First-principles data

Task: estimate the RPBE//r2SCAN+rVV10 result for the reaction SiH3(g) + Cl* → SiH3Cl(g) (abstraction by a radical) at a surface Si atom on (111)-oriented Si surface capped with Cl atoms (1.15 nm² cell) (remark: r2SCAN+rVV10 missed its lab check on barriers; a barrierless path may exist).
Answer: forward barrier from the adsorbed state 0.15 eV, energy of the transition state with respect to the infinitely separated reactants 0.20 eV, reverse barrier from the adsorbed products 0.87 eV and overall activation energy (maximum energy increase from any state to any later state, including desorption) 0.20 eV

Task: estimate the r2SCAN+rVV10 result for the reaction CH3* + H* → CH4(g) (recombinative desorption) at the two atoms of one dimer (Si-CH3 and Ge-H) on otherwise adsorbate-free Si(001)-(2×1) (2.36 nm² cell) (remark: this method missed its lab check on barriers; a higher saddle may lie on the way; other bonds change too; the surface rearranged as it relaxed).
Answer: activation energy barrier (E_a) 2.33 eV and reverse barrier from the adsorbed products 1.06 eV

Task: estimate the HSE06-D3(BJ)//r2SCAN+rVV10 result for the reaction N-H* + Mo(NtBu)2(NMe2)2 → N-Mo(NtBu)(NHtBu)(NMe2)2* (Mo(NtBu)2(NMe2)2 = bis(tert-butylimido)bis(dimethylamido)molybdenum) on NH2/NH3-terminated AlN(0001), with NH2 on 3/4 and NH3 on 1/4 of the topmost Al atoms (1.00 nm² cell) (remark: r2SCAN+rVV10 missed its lab check on barriers; a lower path may exist; crowded by its periodic images; the polar slab has an unscreened field; the saddle may be that of another motion).
Answer: activation energy E_a referenced to the adsorbed state 2.20 eV and apparent activation energy relative to the separated reactants 1.18 eV

Q: What does r2SCAN+rVV10 give for the reaction C4H7O2* + H* → nPrCOOH at a full inhibitor layer of butanoic acid (bound by nPrCOOH + NH2* → C4H7O2* + NH3; 4.3 per nm²) on amorphous Si3N4 with surface densities of 4.3 NH2 and 4.3 NH per nm² (1.16 nm² cell) (remark: this method missed its lab check on layers' densities and losses; a higher saddle may lie on the way; its edge-sharing tetrahedra may be unusually reactive; one patch of a glass that a learned potential made; the slab has a lower form)?
A: The kinetic barrier is 2.77 eV.

Q: What does rev-vdW-DF2//r2SCAN+rVV10 give for the reaction CH3(g) + H* → CH4(g) (abstraction by a radical) at a surface Ga atom on H-covered GaN(0001) surface (H on three top atoms in four, 1.05 nm² cell) (remark: r2SCAN+rVV10 missed its lab check on barriers)?
A: The E_a (relative to the adsorbed state) is 0.73 eV, the TS energy vs. separated reactants is -0.20 eV and the reverse barrier from the adsorbed products is 1.35 eV.

Q: What does r2SCAN+rVV10 give for the reaction O-H* + Mo(cht)(CO)3 → O-Mo(CO)3(cht·H)* (Mo(cht)(CO)3 = tricarbonyl(cycloheptatriene)molybdenum) on TiN(111), with a full layer of O in the places of the next N, and H on one O in three (0.93 nm² cell) (remark: this method missed its lab check on barriers; a higher saddle may lie on the way; a lower path may exist; crowded by its periodic images)?
A: The activation energy E_a referenced to the adsorbed state is 1.47 eV and the apparent activation energy relative to the separated reactants is 0.47 eV.

Q: What does rev-vdW-DF2//r2SCAN+rVV10 give for the reaction Si(OH)(OtBu)3 → C12H27O4Si* + H* (by O-H scission; Si(OH)(OtBu)3 = tris(tert-butoxy)(hydroxy)silane) on Mo(110) (clean surface) (1.12 nm² cell) (remark: r2SCAN+rVV10 missed its lab check on barriers; crowded by its periodic images; the adsorbed molecule has a nearly broken bond)?
A: The activation energy E_a referenced to the adsorbed state is 0.30 eV.

Q: What does ωB97M-V//r2SCAN+rVV10 give for the reaction O-H* + SiH3Cl → O-SiH2Cl* + H2 on amorphous Al2O3 with 7.2 OH per nm² (1.11 nm² cell) (remark: r2SCAN+rVV10 missed its lab check on barriers; a higher saddle may lie on the way; includes a surface proton's move; one patch of a glass that a learned potential made; other bonds change too; the slab has a lower form)?
A: The activation energy E_a referenced to the adsorbed state is 1.33 eV.

Q: What does rev-vdW-DF2//r2SCAN+rVV10 give for the reaction C8H11O2Si* + H2 → C8H12O2Si + H* at a full inhibitor layer of trimethoxy(phenyl)silane (bound by SiPh(OMe)3 + H* → SiC8H11O2* + CH4O; 2.1 per nm²) on amorphous SiO2 with 4.1 OH per nm² (1.45 nm² cell) (remark: r2SCAN+rVV10 missed its lab check on layers' densities and losses; one patch of a glass that a learned potential made; the slab has a lower form)?
A: The activation energy E_a referenced to the adsorbed state is 2.52 eV, the apparent activation energy relative to the separated reactants is 2.48 eV, the ΔE_r for forming the adsorbed products from the non-interacting reactants is 1.08 eV, the ΔE_r for non-interacting reactants going to non-interacting products is 1.71 eV and the product desorption energy is 0.63 eV.

Task: estimate the r2SCAN+rVV10 result for the etch step *CuBr + *Br → CuBr2(g) (the Cu is an adatom, and takes Br from the terrace) on Cu(111) with a terrace Br coverage of 1.1 nm⁻² (0.88 nm² cell) (remark: not checked against measurements; a higher saddle may lie on the way).
Answer: forward activation energy 0.11 eV and reverse barrier from the adsorbed products 0.15 eV

Task: estimate the rev-vdW-DF2//r2SCAN+rVV10 result for the reaction BH3(g) + H* → BH2* + H2(g) (exchange with a surface group; the two bonds swap partners) at a surface Si atom on H-covered Si(001)-2×1, with one C atom just under the site (2.36 nm² cell) (remark: not checked against measurements; a barrierless path may exist; a higher saddle may lie on the way; the saddle covers only a later part of the step; the saddle may be that of another motion).
Answer: reaction barrier referenced to the starting point of the path 0.35 eV, TS energy vs. separated reactants -0.16 eV and reverse barrier from the adsorbed products 0.16 eV

Q: What does ωB97M-V//r2SCAN+rVV10 give for the reaction O-[C6H11]* + Ru(EtCp)2 → O-Ru(EtCp)* + [C6H11]EtCp (Ru(EtCp)2 = bis(ethylcyclopentadienyl)ruthenium) at a full inhibitor layer of 3-hexyne (bound by hexyne + H* → C6H11*; 2.5 per nm²), less one molecule per cell, on amorphous HfO2 surface bearing 6.7 OH groups per nm² (1.19 nm² cell) (remark: not checked against measurements; crowded by its periodic images; one patch of a glass that a learned potential made)?
A: The activation energy E_a referenced to the adsorbed state is 3.92 eV.

Task: estimate the rev-vdW-DF2//r2SCAN+rVV10 result for the reaction GaCl3(g) → GaCl2* + Cl* (dissociative adsorption; GaCl2 goes to the P atom and Cl to the In atom) at the two atoms of one dimer (bare In and bare P) on clean InP(001)-2×4 with mixed dimers (2.77 nm² cell) (remark: r2SCAN+rVV10 missed its lab check on barriers; the saddle may be that of another motion).
Answer: E_a (relative to the adsorbed state) 0.34 eV, TS energy vs. separated reactants -1.49 eV, E_a,rev 0.00 eV and maximum uphill energy along the reaction pathway, from any state to any later one 0.34 eV

Task: estimate the rev-vdW-DF2//r2SCAN+rVV10 result for the reaction C3H9Si* + H2O → C3H10OSi + H* at a full inhibitor layer of (dimethylamino)trimethylsilane (bound by SiMe3(NMe2) + H* → SiC3H9* + C2H7N; 3.4 per nm²) on amorphous TiO2 with 4.1 OH per nm² (1.46 nm² cell) (remark: r2SCAN+rVV10 missed its lab check on layers' densities and losses; one patch of a glass that a learned potential made).
Answer: activation energy E_a referenced to the adsorbed state 1.19 eV, apparent activation energy relative to the separated reactants 0.80 eV, ΔE_r for forming the adsorbed products from the non-interacting reactants -0.35 eV, ΔE_r for non-interacting reactants going to non-interacting products 0.51 eV and product desorption energy 0.87 eV

Task: estimate the rev-vdW-DF2//r2SCAN+rVV10 result for the etch step CF4(g) → CF3 (on 1 Ge) + F (on 1 Ge) (CF4 breaking its C-F bond) on bare Ge(100) slab with p(2×2) buckled dimer rows (1.28 nm² cell) (remark: not checked against measurements).
Answer: activation energy E_a, referenced to the adsorbed state 1.41 eV, E_TS relative to the separated reactants 1.26 eV, reverse reaction barrier 2.49 eV and effective activation energy E_a,eff (largest uphill climb from any state to a later one) 1.41 eV

Task: estimate the rev-vdW-DF2//r2SCAN+rVV10 result for the reaction H2 → H* + H* on Ru(0001) (clean surface) (1.01 nm² cell) (remark: r2SCAN+rVV10 missed its lab check on barriers; the adsorbed molecule has a nearly broken bond).
Answer: activation energy E_a referenced to the adsorbed state 0.03 eV